DFT results

PET-OMat-S (machine-learned potential) predicts that I on the Te site in AgNi₂Te₃ (space group P3̄m1) (1/18 substitution) has a substitution energy of 0.22 eV.
mBEEF gives In on the Au site in L12 Cu₃Au (1/8 substitution) (remark: doubtful: it includes the strain energy of another functional's geometry) a substitution energy of 0.59 eV.
vdW-DF3-opt1 predicts that In on the Zn site (site 2 of 2) in GaZn₃Hf₂ (space group Fmmm) (1/18 substitution) (remark: doubtful: it includes the strain energy of another functional's geometry) has a substitution energy of 0.59 eV.
DFT (LDA) predicts that Al on the In site in InZn₂Ca₂ (space group P4/mbm) (1/6 substitution) (remark: doubtful: it includes the strain energy of another functional's geometry) has a substitution energy of 0.62 eV.
vdW-DF3-opt2 predicts that Sr substituting for Ca in CaNi3Al2 (space group P6/mmm) (1 in 6) (remark: doubtful: it includes the strain energy of another functional's geometry) has a substitution energy of 0.46 eV.
vdW-DF3-opt1 gives Pb substituting for Ca in CaF2 (space group Fm-3m) (1 in 16) a substitution energy of 5.27 eV.
DFT (PBEsol) predicts that S substituting for Te in AgCuAl2Te4 (space group I-4) (1 in 16) has a substitution energy of -0.70 eV.
DFT (r2SCAN) predicts that Ta on the Zr site in TiZr₂Pb₃O₉ (space group Amm2) (1/4 substitution) has a substitution energy of 2.05 eV.
DFT (PBEsol) predicts that S on the O site (4-fold site) in orthorhombic calcium metagermanate perovskite (1/24 substitution) has a substitution energy of 4.45 eV.
DFT (PBEsol) gives Zr on the Sr site in SrSb₂ (space group P2₁/m) (1/8 substitution) a substitution energy of 1.24 eV.
DFT (PBEsol) gives Ge on the As site in Ba₂As (space group Pnma) (1/8 substitution) a substitution energy of 0.98 eV.
MACE-MPA-0 (machine-learned potential) predicts that Pt on the Ni site in CuNiCoTi (space group F4̄3m) (1/8 substitution) has a substitution energy of -0.64 eV.